{"compound": "tetragonal AgZn2InPo4", "space_group": "#121", "method": "r2SCAN", "remark": "without scattering by electrons", "lattice thermal conductivity along a at 300 K by the Boltzmann equation in r2SCAN [W/(m K)]": 2.06, "lattice thermal conductivity along b at 300 K by the Boltzmann equation in r2SCAN [W/(m K)]": 2.06, "lattice thermal conductivity along c at 300 K by the Boltzmann equation in r2SCAN [W/(m K)]": 1.79, "mean lattice thermal conductivity with one isotope of each element at 300 K by the Boltzmann equation in r2SCAN [W/(m K)]": 1.98, "lattice thermal conductivity in its best direction at 300 K by the Boltzmann equation in r2SCAN [W/(m K)]": 2.06}